{"compound": "triclinic Zn16Sn16O47S", "space_group": "P1", "method": "r²SCANh", "formation enthalpy [eV/atom]": -1.71}